Crystal  Symmetry  Case  Theory  Ionization potential (IP) [eV]
YBr3  R-3  sheet, 3 layers  rVV10  7.4
BeZn2Te3 (11-20) surface  P3m1  8.4 Å thick film  PBEsol  5.3